Calculated properties

Ga$_{3}$NAsSb(010) surface (No. 44), 9.8 Å film by DFT (r2SCAN) -> E$_{surf}$ 0.32 J m-2
RuIrCo$_{3}$, (010)-oriented film, about 7 Å thick (on the ordered crystal's own axes), with Ni for the outermost Co by DFT (r2SCAN) -> magnetic moment 1.12 μB per atom
NbWS$_{3}$Se (No. 6), 2D slab, 2 layers by optB88-vdW -> DOS within ~0.2 eV of E$_{F}$ 0.462 states/eV per atom
Ta4AlSi (P4/mcc), neutral B interstitial, 24-atom cell, from the pure elements by DFT (r2SCAN) -> ΔE$_{f}$ 0.83 eV
Sc$_{4}$As$_{3}$S (No. 65) by hybrid DFT (HSE06) -> calculated band gap 0.00 eV
Sc2Pd3PtZn3 (Cm) by PET-OMat-S (machine-learned potential) -> incompressibility 121 GPa
Si (C2/m), (110) surface, 10.8 Å film, hydrogen-capped by DFT (r2SCAN) -> surface energy γ relative to the bulk crystal and gas-phase H$_{2}$ 0.081 J m-2
CrAs2 (Pnn2) by DFT (r2SCAN) -> largest atomic spin magnetic moment 2.621 μ_B
BaCuSF(100) surface (No. 129), 8.1 Å film by hybrid DFT (HSE06) -> calculated band gap 2.86 eV; vs measured: BaCuSF (P4/nmm): band gap 3.2 eV (298 K, bulk, undoped)
Ti$_{2}$NbIn(110) surface (No. 225), 11.6 Å film by DFT (r2SCAN) -> average nearest-neighbor distance 2.772 angstrom, geometric slab thickness excluding atomic radii 9.539 angstrom, shortest interatomic contact 2.734 angstrom
Rh$_{2}$ZnGe (No. 225) by PET-MAD-S 1.6 (machine-learned potential) -> V/N 13.4 A^3/atom
InGa$_{3}$S$_{4}$ (No. 8) by rev-vdW-DF2 -> modulus of rigidity (Hill average) 19.17 GPa, Young's modulus (Voigt–Reuss–Hill average) 48.02 GPa, highest Γ-point phonon frequency of the simulation cell 347.2 cm-1, mixing energy relative to GaS and InS in the R-3m structure 18.99 meV per atom, Poisson's ratio (Hill) 0.253
tetragonal ZrO$_{2}$, gold substituting for zirconium, 1 in 16 by r2SCAN+D3(BJ)-ATM -> substitutional energy 12.88 eV
AlB2-type TiB2 (P6/mmm), (10-11) surface, 12.1 Å film by MS0 -> work function 4.47 eV; vs measured: TiB2 (P6/mmm): work function 3.88 eV (thermionic constant term, thermionic emission)
CaP$_{4}$ (No. 14) by DFT-PBEsol -> incompressibility 51 GPa
TiTaMo$_{3}$ (No. 42) by N12 -> DOS within ~0.2 eV of E$_{F}$ 0.964 states/eV per atom
Heusler Co2MnGa (Fm-3m), Sn substituting for Mn, 1 in 8 by DFT (r2SCAN) -> unit-cell edge length a 5.729 angstrom, mean dopant–neighbour distance over the 8 closest atoms 2.514 angstrom, change in average atomic volume 2.719 %
Co$_{4}$Ni (No. 71) by MEAM (force field) -> V/N 11.0 A^3/atom
stannite-type Cu$_{2}$ZnSnSe$_{4}$, antimony substituting for selenium, 1 in 16 by WC (remark: doubtful: it includes the strain energy of another functional's geometry) -> substitutional energy 1.27 eV
Sc$_{2}$RuNi (No. 123) by DFT-PBEsol -> DOS within ~0.4 eV of E$_{F}$ 0.434 states/eV per atom
SrCa$_{2}$YSe$_{4}$ (No. 10), neutral calcium antisite on the yttrium site, 32-atom cell by DFT (r2SCAN) -> DOS within ~0.4 eV of E$_{F}$ 0.235 states/eV per atom
Y2GeCl2 (R-3m), sheet, 2 layers by DFT (r2SCAN) -> ionisation energy 4.39 eV
RuCoNi$_{2}$(10-10) surface (No. 166), 5.9 Å film by DFT-PBEsol -> magnetic moment 0.76 μB per atom
TiIrSi (No. 62), tin substituting for iridium, 1 in 8 by OFR2 (remark: doubtful: it includes the strain energy of another functional's geometry) -> substitutional energy 3.20 eV
Rb$_{2}$AgRhCl$_{6}$(110) surface (No. 225), 14.0 Å film by DFT (r2SCAN) -> electron affinity χ 5.50 eV
Ga$_{2}$PBi(110) surface (No. 122), 8.3 Å film by HISS -> calculated smallest direct gap 1.825 eV
LaPd3RhHg (R3m) by DFT (r2SCAN) -> crystal density 11.37 g/cc, average nearest-neighbor distance 2.839 angstrom, unit-cell edge length a 5.381 angstrom, unit-cell edge length c 13.31 angstrom, average bond length from Pd to its 6 closest atoms 2.696 angstrom, average bond length from Rh to its 6 closest atoms 2.708 angstrom
VNi$_{2}$Te$_{3}$ (No. 11), neutral tellurium antisite on the nickel site (8-fold site), 24-atom cell by rVV10 -> DOS within ~0.4 eV of E$_{F}$ 0.669 states/eV per atom
LiSbO2 (P4/nmm) by DFT-PBEsol -> electron effective mass m* 0.22 m_e
Y$_{3}$Sc$_{4}$InN$_{8}$ (No. 115), selenium substituting for nitrogen (site 2 of 4), 1 in 16 by hybrid DFT (HSE06) -> calculated largest spacing between adjacent energy levels near the Fermi level 1.089 eV, calculated energy separation between the highest filled and lowest empty states 0.000 eV
Sr$_{3}$SSe$_{2}$ (No. 164), neutral selenium antisite on the sulfur site, 24-atom cell, from the pure elements by DFT (r2SCAN) -> ΔE$_{f}$ 0.22 eV
SrH$_{4}$N$_{2}$(001) surface (No. 141), 13.6 Å film by DFT (r2SCAN) -> electron affinity χ 1.52 eV